Simulation summary

At the LDA level, Li5CuCl6 (C2/m, monoclinic) shows a ⟨d⟩ from the Cu site to its 6 NNs of 2.471 angstrom.